DFT results

## free-standing wurtzite (P6_3mc) ZnO(0001) slab with 6 cation layers, 2×2 surface unit cell, area 36 Å², 1 F⁻ added to the positively charged face and an equal number of H⁺ to the negatively charged face
r²SCAN+rVV10 results
remark: not checked against measurements
average bond length d_avg of F coordinated to 3 metal atoms at the surface with positive polarization charge: 2.18 Å
mean net Bader charge of F coordinated to 3 metal atoms at the positive polar face: -0.79 e
average bond length d_avg of O coordinated to 4 metal atoms at the surface with positive polarization charge: 1.97 Å
mean net Bader charge of O coordinated to 4 metal atoms at the positive polar face: -1.26 e

## HfZrO4 (HZO) (space group #4), lithium atom occupying a zirconium lattice site (Li_{Zr}), ordered phase of the alloy, optimal growth conditions for incorporation, chemical potentials of -2.77 eV (Li) and -9.04 eV (Zr) relative to their elemental references
r²SCAN with HSE06 band edges results
remark: not checked against measurements
formation energy in the +2 charge state with the Fermi level at the valence band maximum: 2.55 eV
formation energy in the +1 charge state with the Fermi level at the valence band maximum: 3.36 eV
formation energy in the 0 charge state with the Fermi level at the valence band maximum: 4.55 eV
formation energy in the -1 charge state with the Fermi level at the valence band maximum: 5.75 eV
formation energy in the -2 charge state with the Fermi level at the valence band maximum: 7.54 eV
formation energy in the -3 charge state with the Fermi level at the valence band maximum: 8.88 eV

## bixbyite In2O3 (space group Ia-3), Sn on In's site next to a vacancy of In, on the In site with 6 O neighbours at a mean 2.18 Å and the In site with 6 O neighbours at a mean 2.19 Å, net spin 2 μB at charge +2 and 1 μB at charge +1
DFT (r2SCAN) results
remark: one charge would lose its carrier to a band; the host also self-traps holes; from an extrapolated curve; such barriers missed their lab check, and real ones can be far lower
Marcus barrier for hole capture in charge state +1: 0.16 eV

## pristine Pt(111), C atom (bonded to 3 F and C; C-F 1.34 Å, C-C 1.53 Å) of intact adsorbed hexafluoroacetylacetone (enol), adsorbed at an areal density of 0.94/nm²
r²SCAN+rVV10 results
vertical position with respect to the top non-H surface atom prior to adsorption: 3.2 Å

## 4H-silicon carbide (space group #186), defect pair of a vanadium atom occupying a silicon lattice site and a magnesium atom occupying a silicon lattice site, 4H polytype, charge +1, Cs symmetry, local vibrational mode: the 4th highest of 4, mostly of atoms other than the defect's Mg, in a phonon gap
DFT (r2SCAN) results
mode KE fraction on one C (2.15 Å from defect Mg): 0.17
kinetic energy fraction of the mode localized on the larger contributor of the 2 C neighbors at 2.11 Å from the defect Mg: 0.12
squared amplitude of the normalised mass-weighted eigenvector on a C atom 2.11 Å from the defect Mg, smaller of 2 such values: 0.10
mode KE fraction on one C (2.09 Å from defect Mg): 0.08
kinetic energy fraction of the mode localized on a C atom near the defect: 0.07
proportion of the vibrational mode's kinetic energy localised on the magnesium of the defect: 0.02

## amorphous mixed oxide of indium, gallium and zinc in the atomic proportions 3:2:1, O atom (bonded to 1 In, 1 Ga and 1 Zn; 3.02 Å from the defect) at an O vacancy (charge 0; the missing O was bonded to 3 In and 1 Zn; nearest metals In at 1.9 Å, Zn at 1.9 Å, In at 2.1 Å, In at 3.2 Å and Zn at 3.5 Å)
DFT (r2SCAN) results
remark: such values missed their lab check; a learned potential made the glass; it may ionize in a larger cell
¹⁷O quadrupolar coupling constant C_Q: 4.01 MHz
asymmetry parameter of the nuclear quadrupole interaction: 0.87

## otherwise H-covered Si(111), band of the Si-H stretch of SiH bonded to three Si (2 modes per cell) at the reacting site after the step B2H6(g) → BH3* + BH3(g) (at two neighbouring top atoms (bare Si and bare Si)), 1.2 nm² cell
r²SCAN+rVV10 results
remark: the product may have lower forms
bond length averaged over the stretching bonds: 1.490 Å
Cartesian IFC between the bonded atoms in the bond direction: 16.3 eV/Å²

## bare Cu2O(111), C atom (bonded to H and 2 C) of intact adsorbed acetylacetone (enol), coverage 0.81 per nm²
r²SCAN ΔSCF on r²SCAN+rVV10 geometries results
remark: its lab check passed, but had no case like this; another termination may be more stable; the surface is metastable, as it has a lower form; includes a rearrangement of the slab; less sure, as electrons probably drifted into a level that the hole pulls down
binding energy E_b of the carbon 1s level with respect to the vacuum level of the surface without adsorbates (calibrated to one measured line): 290.16 eV